{"compound": "t-ZrO₂:La (P42/nmc) with 6.25% La on the cation sublattice and 1.56% charge-compensating V_O on the O sublattice", "system": "epitaxially strained to the (111) plane of the polar phase at +3% biaxial strain, in its own lowest-energy orientation, single Zr₃₀La₂O₆₃ SQS", "method": "r²SCAN+rVV10", "remark": "the tetragonal cell is distorted, and is tetragonal only on average", "volumetric mass density [g/cm^3]": 5.898, "effective polar phonon frequency ω_eff [cm^-1]": 213}
{"compound": "ZrO₂(-111) (monoclinic phase, bare surface)", "system": "ligand transfer O* + CCl4 → O-CCl3* + Cl*, which hands Cl to a top Zr atom (originally bonded to 6 O), lateral cell area of 1.33 nm²", "method": "r²SCAN+rVV10", "remark": "not checked against measurements", "adsorption energy before reaction (negative if bound) [eV]": -0.81}
{"compound": "underdense amorphous InGaZnO₄ of density 5.24 g/cm³", "system": "Zn atom (bonded to 4 O; 3.89 Å from the defect) at interstitial H (charge -1; as a hydroxyl; nearest metals Zn at 2.5 Å, Ga at 2.7 Å, In at 2.9 Å, Ga at 3.3 Å and Ga at 3.6 Å)", "method": "LAK on r²SCAN geometries", "remark": "such values missed their lab check; a learned potential made the glass; metals trap two of the electrons, and in HSE06 such forms are almost never as stable as charge +1; includes a lasting rearrangement of the glass", "⁶⁷Zn quadrupole coupling C_Q (eQV_zz/h) [MHz]": -20.8}
{"compound": "amorphous HfO2 between TiN(001) electrodes with 5.2 more O per nm²", "system": "Hf atom (bonded to 5 O at 1.99 to 2.09 Å; 3.5 Å into the amorphous HfO2 from the electrode's outer plane) in a stack", "method": "LAK ΔSCF on r²SCAN geometries", "remark": "atoms' shifts narrowly missed their lab check; one small model of the interface; the stack has a lower, rebuilt form; the shift's zero is unsure by a few tenths of an eV; the frozen core made Hf's shifts 21% too large in test molecules", "EB − ⟨EB⟩ for Hf 4f (average taken in amorphous HfO₂, 3–5.5 Å from the metal) [eV]": 0.02}
{"compound": "tetragonal (P42/nmc) HfO2 with V on 12.5% of the cation sites and N on 6.25% of the anion sites", "system": "stress-free, one quasi-random Hf28V4O60N4 cell", "method": "r²SCAN+rVV10", "remark": "this method missed its lab check; the tetragonal cell is distorted, and is tetragonal only on average", "E − E_Pca2_1 [meV per formula unit]": 5.9}
{"compound": "formation of the SbOBr₂⁺/Br⁻ ion pair (cation rearranged) in electron collisions with free SbOBr₃ molecules", "method": "B2GP-PLYP-D3(BJ)//ωB97X-D3(BJ)", "remark": "not checked against measurements", "thermodynamic threshold energy at 0 K [eV]": 7.76}
{"compound": "a-HfO₂ with a surface OH coverage of 6.7 per nm²", "system": "reaction O-H* + HfCl4 → O-HfCl3* + HCl at a full inhibitor layer of ethanol (bound by EtOH + OH* → C2H5O* + H2O; 5.9 per nm²), lateral cell area: 1.19 nm²", "method": "ωB97M-V//r²SCAN+rVV10", "remark": "not checked against measurements; one patch of a glass that a learned potential made", "transition-state energy relative to the separated reactants [eV]": 0.57, "activation barrier from the adsorbed state [eV]": 1.21, "change in transition-state energy on inhibition, inhibited minus uninhibited, most favourable site on each surface [eV]": 2.18, "final-state energy with products adsorbed, relative to reactants at infinite separation [eV]": -0.90, "reaction energy between isolated reactants and isolated products [eV]": -0.31}
{"compound": "ZrO₂ (polar orthorhombic Pca2₁) doped with Y on 6.25% of the cation sublattice and charge-balanced by vacancies on 1.56% of O sites", "system": "unstressed, one Zr₃₀Y₂O₆₃ special quasi-random structure, single-domain, long axis labelled 1, positive 3 along the polarization relative to the fluorite parent phase", "method": "DFT (PBEsol)", "remark": "not checked against measurements", "elastic stiffness constant C44 [GPa]": 76, "elastic stiffness constant C55 [GPa]": 73, "elastic stiffness constant C66 [GPa]": 106}